DFT results

At the r2SCAN level, Mg5CaSe6(131) surface (space group No. 12) (outermost layer CaMg5Se5, subsurface Se) shows an outward relaxation of surface Se atoms relative to the slab center of 0.07 angstrom, an outward relaxation of surface Mg atoms relative to the slab center of -0.18 angstrom and an outward relaxation of surface Ca atoms relative to the slab center of 0.05 angstrom.
According to r2SCAN, the (02-27) surface of Ba3Sc4O9 (space group R-3m) (ending in Ba (out of Ba3Sc4O9) over Ba2Sc4O9 (out of Ba3Sc4O9) and Ba3Sc4O9) has an outward relaxation of surface Ba atoms relative to the slab center of -0.19 angstrom.
According to r2SCAN, cubic Laves phase Ni2Sc(110) surface (outermost layer half a layer of Ni, subsurface ScNi) has an outward relaxation of surface Ni atoms relative to the slab center of -0.23 angstrom.
According to r2SCAN, NbRhCa2O6(010) surface (space group No. 14) (outermost layer 2 O, subsurface Ca) has an outward relaxation of surface O atoms relative to the slab center of -0.19 angstrom.
At the r2SCAN level, AuCu3-type Pd3Y(111) surface (outermost layer Pd3Y, subsurface Pd3Y) shows an outward relaxation of surface Pd atoms relative to the slab center of -0.06 angstrom and an outward relaxation of surface Y atoms relative to the slab center of 0.00 angstrom.
At the r2SCAN level, CrB-type CaSi(001) surface (outermost layer half a layer of CaSi, subsurface CaSi) shows an outward relaxation of surface Ca atoms relative to the slab center of 0.04 angstrom and an outward relaxation of surface Si atoms relative to the slab center of -0.04 angstrom.
At the r2SCAN level, RuSeS(100) surface (space group No. 198) (outermost layer SeS, subsurface Ru) shows an outward relaxation of surface S atoms relative to the slab center of -0.08 angstrom and an outward relaxation of surface Se atoms relative to the slab center of 0.01 angstrom.
According to r2SCAN, Nb3Sb(100) surface (space group No. 223) (outermost layer half a layer of Nb, subsurface Nb2Sb) has an outward relaxation of surface Nb atoms relative to the slab center of -0.22 angstrom.